First-principles data

compound & space group & system & theory & result \\
\hline
KLiTa2O6 & R3, rhombohedral & uniaxial ε_[0001] = +3%, ε⊥ = 0 & GGA-PBEsol & CBM effective mass 0.66 m_0 \\
Ga2AlPAs2 & P3m1, trigonal & (11-20) plane strained biaxially by +1.5% & r²SCAN & calculated E_gap 1.29 eV \\
SnSb2Te4 & - & free-standing 2D crystal, +1.5% in-plane biaxial strain & r²SCAN & calculated E_gap 0.71 eV \\
LaSbN2I2 & Pmm2 & at 2 GPa & PBE+D3(BJ) & V/N 25.2 A^3/atom \\
Al3NP2 & P3m1, trigonal & (0001) plane strained biaxially by +3% & r²SCAN & V/N 17.6 A^3/atom \\
MgLaLuO4 & I4mm, tetragonal & - & HSE06@PBE & calculated smallest valence-to-conduction band gap at the same k-point 4.832 eV \\
CuPt-ordered Ga2PAs & R3m, rhombohedral & uniaxial ε_[0001] = +3%, ε⊥ = 0 & GGA-PBE & nearest-neighbor distance averaged over all atoms 2.443 Å; shortest P–neighbor distance in the first coordination shell 2.433 Å; longest P bond length in the first coordination shell 2.434 Å \\
Zn2SSe & P-4m2, tetragonal & - & HSE06@PBE & calculated E_gap 2.75 eV \\
AuCuSb & P4/nmm & - & GGA-PBEsol & heat of formation 0.03 eV/atom \\
Al2InGaO6 & P-3m1, trigonal & lattice parameters set to Sc2InGaO6 values & DFT-LDA & orientationally averaged effective hole mass (harmonic average) 1.429 m_0 \\
InGa4AlAs6 & R3 & - & PET-OMat-S+D3(BJ) (machine-learned potential) & bulk modulus K 64 GPa \\
ReWS2Se2 & P3m1, trigonal & P = 1.5 GPa & PBE+D3(BJ) & (V − V0)/V0 -2.565 % \\